Calculated properties

Formula & Space group & Theory & Mean Mo spin moment together with the spin it induces in its surroundings [μB] \\
\hline
Na₃Ca₂MoO₆ & C2/m & r²SCAN+U & 1 \\